First-principles data

| compound | system | method | remark | result |
|---|---|---|---|---|
| oxygen-vacancy–hydrogen complex near the interface of o-Hf₀.₅Zr₀.₅O₂(100) grown on a-SiO₂ | located 5.9 Å inside the orthorhombic Hf₀.₅Zr₀.₅O₂ layer from interface 1 | DFT-HSE06 | one site in one model; a metastable level; the passivant doesn't stay bonded at the defect; its depth differs with its charge; this method missed its lab check | thermodynamic transition level (+2/+1) with respect to the valence band maximum of orthorhombic Hf₀.₅Zr₀.₅O₂ 1.24 eV |
| O vacancy with 2 N in place of 2 O beside it near the interface of orthorhombic Hf0.5Zr0.5O2(100) on amorphous Al2O3 | z = 0.0 Å into amorphous Al₂O₃, with z = 0 at interface 1 | HISS | one site in one model; involves a charge at which two N have bonded as N2 or its anion; the defect moves or rebonds away from this site; a nearby site is lower; a lower state of another sort isn't counted; includes a wider rearrangement of the stack; its depth differs with its charge; the same calculation in HSE06 missed its lab check | thermodynamic transition level (+6/+4) with respect to the valence band maximum of orthorhombic Hf₀.₅Zr₀.₅O₂ 2.84 eV |